Calculated properties

[optB86b-vdW] ScSe₃ (P2₁/m, #11): crystallographic density D_x = 5.05 g/cm³, energy above the lowest-energy combination of other phases = 111 meV/atom, density of states at the Fermi level = 0.48 per eV per atom